VCo2Ga3 (P4/mmm), neutral Co-on-V antisite, 24-atom cell / r2SCAN+rVV10 (remark: doubtful) / near-Fermi-level density of states (DOS, window half-width ≈ 0.4 eV) 0.529 states/eV per atom / spin polarisation near the Fermi level 10.70 % / M_tot per cell 7.033 μB / largest local spin magnetic moment μ_spin 1.640 μB
PdIn2 (Fddd), (010) surface, 7.4 Å film / r2SCAN meta-GGA / near-Fermi-level density of states (DOS, window half-width ≈ 0.2 eV) 0.416 states/eV per atom
La₂O (P4/mmm, tetragonal), (110) face, 12.8 Å thick film / MACE-MPA-0 (machine-learned potential) / surface energy 0.76 J/m^2
layered perovskite Sr₂VO₄, Y at the Sr position, substituted fraction x = 1/10 / HSE06 hybrid DFT / M_tot per cell 6 μB / largest local spin magnetic moment μ_spin 1.447 μB
RbCdInCl₆ (P312, trigonal), (11-20) face, 10.0 Å thick film / DFT-LDA / IP 7.33 eV
GdTe₃ (Cmcm, orthorhombic) / r2SCAN+D3(BJ) / near-Fermi-level density of states (DOS, window half-width ≈ 0.2 eV) 0.217 states/eV per atom / spin polarisation near the Fermi level 2.68 % / largest local spin magnetic moment μ_spin 6.790 μB
Sr₄Bi₂Sb (I-42d, tetragonal), neutral vacant Sb site, 28 atoms/cell / HSE06 hybrid DFT / near-Fermi-level density of states (DOS, window half-width ≈ 0.4 eV) 0.350 states/eV per atom
Ti₅N (C2/c, monoclinic) / HSE06 hybrid DFT / theoretical bandgap 0.00 eV
BaRhB (P4/nmm, tetragonal), Ag at the Rh position, substituted fraction x = 1/8 / SOGGA11 / near-Fermi-level density of states (DOS, window half-width ≈ 0.4 eV) 0.660 states/eV per atom
MgMnCu2S4 (I-42m), In substituting for Cu, 1 in 8 / PBEsol+DMFT / largest long-lived d-shell local moment in the paramagnetic state 3.775 μB / largest equal-time local magnetic moment of any d shell 3.940 μB
Ti4GaC2 (Cmcm), neutral Ga vacancy, 42-atom cell, from the pure elements / GGA-PBEsol / defect formation enthalpy ΔHf 2.64 eV
Ba₃Cu₄P₄ (P-3m1, trigonal), As at the P position (3-fold site), substituted fraction x = 1/12 / BLYP / near-Fermi-level density of states (DOS, window half-width ≈ 0.4 eV) 0.438 states/eV per atom